{"formula": "ZnHgSSe", "sg": "P3m1", "case": "-4.5% biaxial strain in the (10-10) plane", "xc": "GW (G0W0 from r2SCAN)", "calculated Eg (direct) [eV]": 1.131}
{"formula": "ZrTaTi2V2Ru2", "sg": "P-4m2, tetragonal", "xc": "HSEsol", "calculated Eg [eV]": 0.00}
{"formula": "Sr2GeO4 (strontium orthogermanate)", "sg": "I4/mmm, tetragonal", "xc": "PBEsol", "bulk elastic modulus [GPa]": 129}
{"formula": "HfSi2O6", "sg": "C2, monoclinic", "xc": "MACE-MPA-0 (machine-learned potential)", "cell volume per atom [Å^3/atom]": 16.4}
{"formula": "RbHgNO3Cl2", "sg": "P63/mmc, hexagonal", "case": "on the lattice of CsHgNO3Cl2", "xc": "CAM-B3LYP", "calculated Eg (direct) [eV]": 8.239}
{"formula": "Au4Pb", "sg": "I4/m, tetragonal", "xc": "PBEsol", "stiffness matrix element C33 [GPa]": 133.9, "stiffness matrix element C44 [GPa]": 55.68, "Poisson's ratio (Hill)": 0.411, "polycrystalline longitudinal sound velocity [km s⁻¹]": 2.940, "polycrystalline shear wave velocity [km s⁻¹]": 1.141, "Debye temperature from elastic constants [K]": 143.3}
{"formula": "Y2AuCu", "sg": "Fm-3m, cubic", "xc": "r²SCAN", "ΔHf [eV per atom]": -0.60}
{"formula": "Fe3Sn2", "sg": "R-3m, rhombohedral", "expt.": "ordered moment 2.02 μB (rhombohedral, for Fe, 4.2 K)", "xc": "PBEsol", "DOS near EF (about ±0.2 eV) [states/eV per atom]": 0.568, "degree of spin polarisation around EF [%]": 6.25, "max. atomic spin moment ms [μ_B]": 2.055}
{"formula": "InGa6P7", "sg": "I-4m2", "case": "-1% biaxial strain in the (110) plane", "xc": "r²SCAN", "hole effective mass mh* harmonically averaged over directions [m_e]": 0.254, "energy relative to the unstrained structure [meV/atom]": 2.037, "average of the two in-plane principal stresses (tension taken as positive) [GPa]": -1.455}
{"formula": "ordered Sc0.375Ga0.125Al0.5N", "sg": "Cm, monoclinic", "xc": "PBEsol", "remark": "doubtful", "hole effective mass mh* harmonically averaged over directions [m_e]": 3.742}
{"formula": "ordered Hg0.4Cd0.6S0.6Se0.4", "sg": "Imm2, orthorhombic", "xc": "MACE-MPA-0 (machine-learned potential)", "bulk elastic modulus [GPa]": 45}
{"formula": "HfTiMoCo", "sg": "P4mm", "xc": "PET-OMat-S (machine-learned potential)", "stiffness matrix element C44 [GPa]": 41.87, "Poisson's ratio (Hill)": 0.358, "polycrystalline longitudinal sound velocity [km s⁻¹]": 4.795, "polycrystalline shear wave velocity [km s⁻¹]": 2.256, "Debye temperature from elastic constants [K]": 301.5}
{"formula": "TaW2Ti4Mo2", "sg": "C2/m, monoclinic", "xc": "optB88-vdW", "remark": "doubtful: it includes the strain energy of another functional's geometry", "ΔHf [eV per atom]": -0.07}
{"formula": "Fe2Ni5Pd5", "sg": "Pmmm", "case": "Pmmm order with 67% unlike pairs", "xc": "r²SCAN", "cell volume per atom [Å^3/atom]": 12.8}
{"formula": "SrSi4O9", "sg": "C2, monoclinic", "xc": "r2SCAN+rVV10", "ΔHf [eV per atom]": -3.12}
{"formula": "L12 Fe3Ga", "case": "+1.5% uniaxial strain along [111]", "expt.": "unstrained Fe3Ga (Fm-3m): ordered moment 1.5 μB (for Fe, 298 K, site A)", "xc": "r²SCAN", "DOS near EF (about ±0.2 eV) [states/eV per atom]": 0.416, "⟨vF⟩ [10⁵ m/s]": 3.556, "degree of spin polarisation around EF [%]": -37.71, "max. atomic spin moment ms [μ_B]": 2.587, "energy relative to the unstrained structure [meV/atom]": 2.158, "uniaxial stress (tension positive) [GPa]": 4.323}
{"formula": "AgSb2BiSe6", "case": "atomically thin sheet", "xc": "AM05", "remark": "doubtful: the gap is so narrow that the bands may be inverted", "hole effective mass mh* harmonically averaged over directions [m_e]": 0.171}
{"formula": "C16H12O2S9", "sg": "P-1, triclinic", "xc": "PBEsol+D3(BJ)", "hole effective mass mh* harmonically averaged over directions [m_e]": 3.481}
{"formula": "Pb2ScBiSn2O9", "sg": "Cmmm", "xc": "MACE-MPA-0 (machine-learned potential)", "cell volume per atom [Å^3/atom]": 13.9}
{"formula": "YSn2", "sg": "I41/amd", "xc": "PET-OMat-S (machine-learned potential)", "remark": "without LO-TO splitting", "highest Γ-point phonon frequency [1/cm]": 159}
{"formula": "ordered Ag3OCl0.5Br0.5", "sg": "Cmmm, orthorhombic", "xc": "MACE-MPA-0 (machine-learned potential)", "remark": "doubtful; without LO-TO splitting", "highest Γ-point phonon frequency [1/cm]": 371}
{"formula": "LaTlS2", "sg": "R-3m", "xc": "MACE-MPA-0 (machine-learned potential)", "bulk elastic modulus [GPa]": 39}
{"formula": "MgZn2Cl6", "sg": "C2/m, monoclinic", "case": "-2.25% biaxial strain in the (001) plane, other dimensions held", "xc": "HSE06", "calculated Eg (direct) [eV]": 6.184}
{"formula": "CoNi2Ge", "sg": "P4/mmm, tetragonal", "xc": "PBEsol", "lowest Γ-point phonon frequency excluding acoustic modes (imaginary reported as negative) [1/cm]": 172.1}